First-principles data

Within CCSD(T)//ωB97X-D3(BJ), gaseous HfF3(NH2) (name: amidotrifluorohafnium) (remark: not checked against measurements) is found to have an ionisation energy (vertical) of 10.65 eV, an IP_ad of 9.97 eV, an EA_adiab of 0.14 eV and an anion vertical electron detachment energy (VEDE) of 1.67 eV.
EtOH adsorbed on Si0.5Ge0.5(100), with OH on each dimer's Si and H on its Ge, on alternate sides of the row (coverage 0.82 per nm², intact) was studied in RPBE-D3//r²SCAN+rVV10 (remark: not checked against measurements; one random arrangement of the alloy), where its adsorption energy (negative if bound) equals -0.65 eV.
Within TASK on r²SCAN geometries, InGaZnO4 (R3m) with Sn on 11.1% of the Ga sites (1.4×10²¹ cm⁻³) (crystal with Ga and Zn in separate layers, periodic array of neutral dopants, at the undoped r2SCAN lattice, no spin-orbit coupling) (remark: not checked against measurements) is found to have a free-electron count per dopant of 1.
RuAl (CsCl prototype), Σ5 (310)[001] symmetric tilt GB, Mn on Ru site (substituting for Ru 1.7 Å from the boundary plane, one solute atom per 0.84 nm²) was studied in r2SCAN (remark: not checked against measurements), where its bulk-to-segregation-site energy difference for the solute, substitutional in bulk RuAl as reference (negative = exothermic segregation) equals 0.24 eV.
The reaction Si-O + NH3 → Si-NH2 + H-O of one molecule with one Si-O bond in BPSG oxide with atomic ratios B/Si = 3/14 and P/Si = 2/14 (simulation cell Si28B6P4O75) (at one 1.66 Å bond picked for a low transition state, with the attacked Si bonded to 4 O, and the leaving O to 1 P and 1 Si at an angle of 123° to the bond) was studied in rev-vdW-DF2 on r²SCAN+rVV10 geometries (remark: barely checked against measurements; the glass is a bond-switching model; other bonds change too; probably about 0.2 eV too low, to judge by coupled cluster on molecules), where its transition-state energy above the molecule's lowest state beside the bond equals 0.95 eV.
Within r2SCAN, a Ge dangling bond (backed by two Ge and one O) near the interface of GeO2 on Ge(001) (0.9 Å into the Ge from interface 1, total charge 0, reaction: Ge-H + H′2 → Ge-H′ + HH′) (remark: one path at one site in one model; an end point may not be fully relaxed; the path dips below its end; not checked against measurements) is found to have an energy of the final configuration relative to an isolated uncharged passivated centre and one H2 molecule in vacuum of 0.17 eV.
Bis(cyclopentadienyl)cobalt adsorbed on a full inhibitor layer of acetic acid (bound by AcOH + OH* → C2H3O2* + H2O; 0.7 per nm²) on methylated amorphous SiO2 as a model for SiOCH, with 2.8 Si–CH3 nm⁻² and 1.4 OH nm⁻² (1.45 nm² cell) was studied in r²SCAN+rVV10 (remark: one patch of a glass that a learned potential made; the slab may have a lower form), where its smallest separation between an C atom of the molecule and an H atom of an inhibitor equals 2.64 angstrom, its elevation of the precursor's Co above the highest non-hydrogen atom of the undisturbed layer equals 1.5 angstrom and its net Bader charge of the adsorbed molecule equals 0.02 e.
Within HSE06-D3(BJ)//r²SCAN+rVV10, the reaction N-H* + Ru(tmm)(CO)3 → N-Ru(CO)3(tmm·H)* (Ru(tmm)(CO)3 = tricarbonyl(trimethylenemethane)ruthenium) at a full inhibitor layer of butanoic acid (bound by nPrCOOH + NH2* → C4H7O2* + NH3; 4.3 per nm²) on amorphous Si3N4 with 4.3 NH2 and 4.3 NH per 100 Å² of surface (1.16 nm² cell) (remark: not checked against measurements; its edge-sharing tetrahedra may be unusually reactive; one patch of a glass that a learned potential made; the slab has a lower form) is found to have a reaction energy from the separated reactants to the adsorbed products of 1.90 eV.
Within B2GP-PLYP-D3(BJ)//ωB97X-D3(BJ), the gas-phase ion-pair formation e⁻ + AlMe3(py) → AlMe3⁻ + pyridine⁺ + e⁻ (py: pyridine) (remark: not checked against measurements) is found to have a reaction threshold energy from thermochemistry at 0 K of 10.37 eV.
Within ωB97M-V//PBE0-D3(BJ), the gas-phase reaction ZrCl3(NSi2H6) → ZrCl3 + NSi2H6 (NSi2H6: disilylamido) (remark: not checked against measurements) is found to have an enthalpy of bond dissociation at 298 K of 448.1 kJ mol⁻¹, a Gibbs free energy change of the reaction at 298 K and 1 bar of 391 kJ mol⁻¹, a Gibbs free energy change of the reaction at 500 K and 1 bar of 352 kJ mol⁻¹ and a Gibbs free energy change of the reaction at 700 K and 1 bar of 314 kJ mol⁻¹.
[As(OH)2(H2O)]+ (solvent: water) (trigonal pyramidal, singlet) was studied in B3LYP-D4/C-PCM with no outer waters, where its As–O(hydroxo) bond length equals 1.768 angstrom and its length of the As–O(aqua) bond equals 2.095 angstrom.
Within HSE06 on r²SCAN geometries, an O atom (bonded to 3 In and 1 Ga; to 3 In and 1 Zn without the defect; 3.89 Å from the defect) at an O vacancy holding one H (charge -1; as H on metal; the missing O was bonded to 1 In, 1 Ga and 2 Zn; nearest metals Zn at 2.1 Å, In at 2.3 Å, Zn at 2.3 Å, Ga at 2.5 Å and Ga at 3.4 Å) in amorphous 1:1:2 indium-gallium-zinc oxide (remark: such values missed their lab check; a learned potential made the glass; metals trap two of the electrons, and in HSE06 such forms are almost never as stable as charge +1; includes a lasting rearrangement of the glass) is found to have a ¹⁷O QCC (C_Q) of 2.64 MHz.
Within LC-ωPBE-D3(BJ)/SMD//B3LYP-D4, the aqueous-phase oxidation by the HO2⁻ anion of the Si-Si bond in Si(OH)F-Si on a silicon (100) surface modeled by an edge of a ten-atom silicon cage with H termination (3 further explicit waters, etchant at 1 mol/L, multistep oxidation) (remark: this method missed its lab check; rough, as its top isn't a saddle) is found to have a Gibbs free energy barrier at 25 °C (largest rise from the reactants or any preceding minimum) of 38.3 kJ mol⁻¹ and a log10 of the per-bond transition state theory rate in s⁻¹ at 25 °C in 1 M etchant of 6.1.
An O atom (bonded to 3 Ga; 3.47 Å from the defect) at interstitial H (charge -1; as a hydroxyl; nearest metals Ga at 2.6 Å, Ga at 2.6 Å, Ga at 2.8 Å, Ga at 2.8 Å and Ga at 2.9 Å) in am-Ga2O3 was studied in r2SCAN (remark: not checked against measurements; a learned potential made the glass; metals trap two of the electrons, and in HSE06 such forms are almost never as stable as charge +1; without the cell's charged background, about 0.2 eV higher per unit of positive charge; with the core hole its sign may differ), where its O 1s BE shift (initial state only) vs. mean O BE of the defect-free film equals 0.11 eV and its initial-state O 1s core-level binding energy shift relative to the same atom in the defect-free structure equals -0.13 eV.
Within r²SCAN-D4//ωB97X-D3(BJ), dissociative ionization of gaseous PbS by electron impact to give Pb + S⁺ + 2 e⁻ (remark: not checked against measurements; an atom's spin-orbit lowering may be too small) is found to have a reaction threshold energy from thermochemistry at 0 K of 14.24 eV.
tetragonal P42/nmc HfO2 with La substituting 12.5% of the cation sites and charge-compensating vacancies on 3.12% of the O sites (clamped to the polar phase's (111) plane at 0% biaxial strain, in its own lowest orientation, one quasi-random Hf28La4O62 cell) was studied in r²SCAN+rVV10 (remark: this method missed its lab check; the tetragonal cell is distorted, and is tetragonal only on average; nearer to cubic than to tetragonal), where its mean static k value at fixed strain equals 30.0, its static κ normal to the film at fixed strain, fourfold axis about 55° off the film normal equals 26.7, its smallest principal value of ε_r^S (static) equals 24.1, its intermediate principal component of the static permittivity tensor (clamped) equals 24.8 and its largest principal static dielectric constant at fixed strain equals 41.1.
Interstitial N in c-BAs was studied in r2SCAN, where its distance between N and its nearest neighbor B in the +1 charge state equals 1.38 angstrom and its distance between N and its nearest neighbor B in the 0 charge state equals 1.46 angstrom.
Within r²SCAN on r²SCAN+rVV10 geometries, one NH3 molecule in hydrogenated amorphous silicon nitride (SiN:H) with 20% H (modelled as Si44N62H26) (remark: not checked against measurements; the glass is a bond-switching model; for the intact gas, which may also react with the glass; in some cells counted from a lower form of the glass) is found to have an insertion energy at the most favorable site (from the gas phase, negative when bound, median across 5 cells) of -0.52 eV.
Within r²SCAN+rVV10//rev-vdW-DF2, surface-bound NO on the mixed Al/Sc-terminated (111) plane of Al3Sc (1.16 nm² cell) (remark: not checked against measurements; at best metastable in rev-vdW-DF2) is found to have a ΔE_ads per adsorbate (mean, 6.9 nm^-2, negative = exothermic) of -2.87 eV.
Within r²SCAN+rVV10 on rescaled rev-vdW-DF2 geometries, Pd in place of one Si atom 4.4 Å below the Si-terminated tetragonal MoSi2(112) surface (remark: the same calculation in rev-vdW-DF2 missed its lab check on pure metals) is found to have a reaction energy ΔE for host + Pd(s) → Pd-substituted host + Si(s) of 2.44 eV.
A Ga atom (bonded to 4 O; 2.68 Å from the defect) at an O vacancy (charge +2; the missing O was bonded to 2 In and 1 Ga; nearest metals In at 2.1 Å, In at 2.3 Å, Ga at 2.7 Å, Ga at 3.3 Å and Ga at 3.9 Å) in InGaZnO4 in a low-density amorphous state at 4.75 g/cm³ was studied in r2SCAN (remark: such values missed their lab check; a learned potential made the glass), where its nuclear quadrupole coupling constant C_Q of ⁷¹Ga equals 13.8 MHz and its quadrupolar asymmetry parameter η_Q equals 0.54.
Randomly placed Al atoms on Ir sites in Al1 Ir1 (space group Pm-3m) (2.8 per 100 lattice sites, or 6% of the Ir sites) was studied in r²SCAN on PBEsol geometries, where its rough proportion of the projected density of states (PDOS) at the Fermi energy due to iridium equals 98 % and its rough proportion of the projected density of states (PDOS) at the Fermi energy due to aluminum equals 2 %.
Within r²SCAN-D4//ωB97X-D3(BJ), gas-phase dissociative attachment (e + AgCl(PH3) → Cl + Ag(PH3)⁻, anion made up of weakly associated fragments) (remark: not checked against measurements) is found to have a reaction threshold energy from thermochemistry at 0 K of 3.27 eV.
Within HSE06, SrCu2Ge2 (space group I4/mmm) (r2SCAN structure) is found to have a ρ₀λ product along a (constant mean free path approximation) of 14.8 ×10⁻¹⁶ Ω m², a resistivity–mean free path product for transport along c, constant-λ approximation of 10.3 ×10⁻¹⁶ Ω m² and a ρλ product (constant mean free path, from the direction-averaged conductivity) of 12.9 ×10⁻¹⁶ Ω m².